{"compound": "HfTiCCl2", "space_group": "No. 156", "method": "r2SCAN+rVV10", "magnetization M [μB per atom]": 0.00}
{"compound": "InSb", "method": "PBEsol", "calculated bandgap energy [eV]": 0.00, "experimental value": "band gap 0.18 eV (sphalerite, at Γ)"}
{"compound": "K2HfF6", "space_group": "No. 164", "method": "HSE06", "calculated smallest direct band-gap energy Eg,dir [eV]": 9.52}
{"compound": "Li2AlReO6", "space_group": "No. 146", "method": "at 0 K, r2SCAN", "largest component of the clamped Pockels tensor [pm/V]": 3.13, "maximum clamped electro-optic figure of merit n³r [pm/V]": 36.6, "max. n³r^S/ε (ε parallel to the field) [pm/V]": 1.26}
{"compound": "AgCdScI6", "space_group": "No. 149", "method": "HSE06", "calculated smallest direct band-gap energy Eg,dir [eV]": 2.59}
{"compound": "Cu2BeSiS4", "space_group": "I-4", "method": "r2SCAN", "magnetization M [μB per atom]": 0.00}
{"compound": "RbBiF4", "space_group": "No. 166", "method": "r2SCAN", "density [g/cm^3]": 5.61, "formation energy ΔEcp relative to the most competing phases [meV/atom]": 22, "crystal binding energy relative to isolated atoms [eV per atom]": 3.83, "experimental value": "RbBiF4 (Fm-3m): density 6.3 g/cm³"}
{"compound": "In2GeF6", "space_group": "P-3m1", "method": "r2SCAN", "E_form [eV per atom]": -2.33}
{"compound": "YPTe", "space_group": "No. 62", "method": "r2SCAN", "magnetization M [μB per atom]": 0.00}
{"compound": "BaNH", "space_group": "Pnma", "method": "r2SCAN+rVV10", "density [g/cm^3]": 4.95, "formation energy ΔEcp relative to the most competing phases [meV/atom]": -78, "crystal binding energy relative to isolated atoms [eV per atom]": 3.90}
{"compound": "Zr2AlC MAX phase", "method": "r2SCAN+rVV10, for the best-conducting or the mean polarisation", "energy ħω_pl of the lowest plasma resonance (highest-conductivity or mean polarisation) [eV]": 16.86}
{"compound": "2H-NbSe2", "space_group": "P63/mmc", "method": "r2SCAN+rVV10, for the best-conducting or the mean polarisation", "energy ħω_pl of the lowest plasma resonance (highest-conductivity or mean polarisation) [eV]": 20.79}
{"compound": "ThNb2Si2C", "space_group": "No. 123", "method": "PBE", "average volume per atom [A^3/atom]": 17.3}
{"compound": "RbInClF3", "space_group": "No. 63", "method": "r2SCAN with independent particles and HSE06's gap, at 589 nm", "birefringence Δn at 589 nm for a photon energy below the direct gap": 0.099, "refractive index n at 589 nm (below the direct band gap)": 1.54}
{"compound": "YBe2Al2", "space_group": "No. 129", "method": "r2SCAN", "magnetization M [μB per atom]": 0.00}
{"compound": "HfP2", "space_group": "No. 129", "method": "PBEsol", "magnetization M [μB per atom]": 0.00}
{"compound": "TlBO3", "space_group": "No. 167", "method": "HSE06", "E_form [eV per atom]": -1.57}
{"compound": "GaAlBr2Cl2", "space_group": "Fmm2", "method": "r2SCAN+D4", "magnetization M [μB per atom]": 0.00}
{"compound": "Cs2SO4", "space_group": "P-3m1", "method": "r2SCAN", "E_form [eV per atom]": -2.01, "experimental value": "Cs2SO4 (Pnma): formation enthalpy -1443 kJ/mol (298 K)"}
{"compound": "RbNbO3", "space_group": "Pm-3m", "method": "HSE06", "E_form [eV per atom]": -2.47}
{"compound": "Mn4Se3S", "space_group": "No. 25", "method": "r2SCAN+rVV10, averaged at 300 K", "avg. mh* [mₑ]": 0.42}
{"compound": "RbWO3", "space_group": "No. 221", "method": "phonons alone in PBEsol, at 300 K", "electron MFP at room temperature [nm]": 21.7}
{"compound": "K2MoO2S2", "space_group": "No. 15", "method": "r2SCAN+rVV10", "remark": "without LO-TO splitting", "highest-frequency Γ mode without LO–TO splitting [cm⁻¹]": 882}
{"compound": "Hf2TeI2", "space_group": "No. 166", "method": "r2SCAN+rVV10", "magnetization M [μB per atom]": 0.00}